1. amorphous In-Ga mixed oxide with a molar In-to-Ga ratio of 2:1, O atom (bonded to 3 In and 1 Ga; 3.95 Å from the defect) at an O vacancy (charge +2; the missing O was bonded to 2 In and 2 Ga; nearest metals Ga at 2.2 Å, In at 2.6 Å, In at 2.7 Å, Ga at 2.7 Å and Ga at 3.4 Å): HSE06 on r²SCAN geometries (remark: such values missed their lab check; a learned potential made the glass) ¹⁷O QCC (C_Q) -2.75 MHz
2. amorphous In-Zn mixed oxide with a molar In-to-Zn ratio of 1:3, O atom (bonded to 1 In and 3 Zn; 3.76 Å from the defect) at an O vacancy (charge +2; the missing O was bonded to 2 In and 2 Zn; nearest metals Zn at 1.8 Å, Zn at 2.4 Å, In at 2.6 Å, Zn at 2.6 Å and In at 2.7 Å): HSE06 on r²SCAN geometries (remark: such values missed their lab check; a learned potential made the glass) ¹⁷O QCC (C_Q) -2.31 MHz
3. am-InGaZnO4, O atom (bonded to 1 Ga and 2 Zn; to 1 Ga and 3 Zn without the defect; 3.01 Å from the defect) at interstitial H (charge +1; as a hydroxyl; nearest metals Ga at 2.3 Å, Zn at 2.4 Å, Zn at 2.6 Å, In at 2.8 Å and In at 2.8 Å): LAK on r²SCAN geometries (remark: such values missed their lab check; a learned potential made the glass; includes a lasting rearrangement of the glass) ¹⁷O QCC (C_Q) 5.04 MHz
4. amorphous In-Zn mixed oxide with a molar In-to-Zn ratio of 1:2, O atom (bonded to 4 Zn at 1.95 to 2.11 Å), quenched sample no. 1, free of defects: LAK on r²SCAN geometries (remark: such values missed their lab check; a learned potential made the glass) ¹⁷O QCC (C_Q) 2.95 MHz
5. amorphous In-Ga mixed oxide with a molar In-to-Ga ratio of 3:1, O atom (bonded to 2 In and 1 Ga; to 3 In and 1 Ga without the defect; 2.13 Å from the defect) at an O vacancy holding one H (charge +1; as H on metal; the missing O was bonded to 4 In; nearest metals In at 2.1 Å, In at 2.2 Å, In at 2.3 Å, In at 3.0 Å and Ga at 3.3 Å): LAK on r²SCAN geometries (remark: such values missed their lab check; a learned potential made the glass) ¹⁷O QCC (C_Q) 3.01 MHz
6. amorphous In-Ga mixed oxide with a molar In-to-Ga ratio of 1:1, O atom (bonded to 4 In; 2.81 Å from the defect) at an O vacancy holding two H (charge +2; as one H on metal and a hydroxyl; the missing O was bonded to 1 In and 2 Ga; nearest metals Ga at 1.6 Å, In at 2.1 Å, Ga at 2.7 Å, Ga at 3.0 Å and In at 3.2 Å): LAK on r²SCAN geometries (remark: such values missed their lab check; a learned potential made the glass) ¹⁷O QCC (C_Q) 1.66 MHz
7. amorphous In-Ga-Zn oxide (In:Ga:Zn = 2:1:1), O atom (bonded to 1 In, 1 Ga and 2 Zn at 1.88 to 2.37 Å), defect-free, quenched sample 6: LAK on r²SCAN geometries (remark: such values missed their lab check; a learned potential made the glass) ¹⁷O QCC (C_Q) 2.56 MHz
8. amorphous Ga-Zn mixed oxide with a molar Ga-to-Zn ratio of 5:1, O atom (bonded to 2 Ga and 1 Zn; to 3 Ga and 1 Zn without the defect; 2.51 Å from the defect) at an O vacancy holding two H (charge +2; as one H on metal and a hydroxyl; the missing O was bonded to 2 Ga and 2 Zn; nearest metals Ga at 1.8 Å, Zn at 2.2 Å, Ga at 2.3 Å, Zn at 2.5 Å and Ga at 3.2 Å): HSE06 on r²SCAN geometries (remark: such values missed their lab check; a learned potential made the glass) ¹⁷O QCC (C_Q) 5.64 MHz
9. non-crystalline In–Ga–Zn oxide with [In]:[Ga]:[Zn] = 2:1:3, O atom (bonded to 4 Zn; 2.68 Å from the defect) at interstitial H (charge -1; as H on metal; nearest metals Ga at 1.7 Å, Zn at 2.0 Å, Zn at 2.4 Å, Zn at 2.8 Å and Zn at 3.2 Å): LAK on r²SCAN geometries (remark: such values missed their lab check; a learned potential made the glass; usually not the lowest form at this charge) ¹⁷O QCC (C_Q) 1.85 MHz
10. non-crystalline In–Ga–Zn oxide with [In]:[Ga]:[Zn] = 10:1:1, O atom (bonded to 4 In; 2.55 Å from the defect) at an O vacancy holding two H (charge 0; as two H on metals; the missing O was bonded to 2 In, 1 Ga and 1 Zn; nearest metals Ga at 2.2 Å, Zn at 2.2 Å, In at 2.2 Å, In at 2.3 Å and In at 3.6 Å): HSE06 on r²SCAN geometries (remark: such values missed their lab check; a learned potential made the glass) ¹⁷O QCC (C_Q) 2.07 MHz
11. non-crystalline In–Ga–Zn oxide with [In]:[Ga]:[Zn] = 4:2:3, O atom (bonded to 1 In, 1 Ga and 1 Zn; 2.71 Å from the defect) at interstitial H (charge -1; as a hydroxyl; nearest metals Zn at 2.3 Å, Zn at 2.3 Å, Zn at 2.5 Å, In at 2.7 Å and In at 3.1 Å): HSE06 on r²SCAN geometries (remark: such values missed their lab check; a learned potential made the glass; it may ionize in a larger cell; metals trap two of the electrons, and in HSE06 such forms are almost never as stable as charge +1) ¹⁷O QCC (C_Q) 4.94 MHz
12. amorphous In-Ga-Zn oxide (In:Ga:Zn = 5:1:6), O atom (bonded to 2 In, 1 Ga and 1 Zn; 2.82 Å from the defect) at an O vacancy holding two H (charge 0; as two H on metals; the missing O was bonded to 1 In and 3 Zn; nearest metals Zn at 1.9 Å, Zn at 1.9 Å, In at 2.1 Å, Zn at 2.2 Å and In at 3.6 Å): r2SCAN (remark: such values missed their lab check; a learned potential made the glass; the sign means little, as η is near 1) ¹⁷O QCC (C_Q) 1.90 MHz, η_Q 0.97